Compound	Case	Theory	Remark	Areal density of contacts between oxygen in the film and tungsten in the electrode [per nm²]	min. contact length (film O to electrode W) [Å]	Average O(film)–W(electrode) contact distance [Å]	Areal density of contacts between zirconium in the film and tungsten in the electrode [per nm²]	min. contact length (film Zr to electrode W) [Å]	Average Zr(film)–W(electrode) contact distance [Å]
ferroelectric o-phase (Pca21) Hf0.5Zr0.5O2 (111) layer between two grounded Ru (0001) contacts	6 cation planes thick, ordered alloy, hcp Ru strained to fit the film, abrupt single-domain model, polarization counted from cubic fluorite, with W in place of the metal of the electrode's first plane at its top interface, polarized toward the top interface, at the interface that the polarization points toward	r²SCAN+rVV10	not checked against measurements; the film became distorted at an interface	17.7	2.16	2.25	19.9	2.82	3.36
ferroelectric o-phase (Pca21) ZrO2 (001) layer between two grounded W (110) contacts	10 cation planes thick, bcc W strained to fit the film, abrupt single-domain model, polarization counted from cubic fluorite, at the interface that the polarization points toward	r²SCAN+rVV10	not checked against measurements	8.8	2.01	2.08	28.8	2.84	3.26